At the PET-OMAD-S (machine-learned potential) level, the (11-20) surface of WSiC2 [R3m] (7.8 Å film) shows a surface energy of 2.24 J/m².
At the DFT-LDA level, CoPtNi [P3m1] shows a density of states within about 0.4 eV of the Fermi level of 1.241 states/eV per atom, a spin polarisation near the Fermi level of -58.55 % and a largest spin moment on one atom of 1.793 μB.
At the r²SCAN level, a neutral Al-on-Ru antisite in RuCuAl4 [R-3m] (24-atom cell, from the pure elements) (remark: doubtful: it includes the strain energy of another functional's geometry) shows a defect formation energy of 1.48 eV.
At the SCAN level, Ti4CN [F222] shows a density of states within about 0.4 eV of the Fermi level of 0.524 states/eV per atom.
At the r²SCAN level, the (11-20) surface of Si3Ge2Sn [P3m1] (6.0 Å film, hydrogen-capped) shows an ionization potential of 4.87 eV.
At the GFN1-xTB (tight binding) level, CSi11 [Pmm2] shows a volume of 19.9 Å³ per atom.
According to GGA-PBEsol, ScTaGa2Si2 [C2] has a density of states within about 0.4 eV of the Fermi level of 0.633 states/eV per atom.
According to DFT-LDA, the Se_Bi defect (next to 3 Ga and 1 In) in ordered In0.5Ga0.5Bi [R3m] (with 25% selenium) has a density of states within about 0.4 eV of the Fermi level of 0.243 states/eV per atom.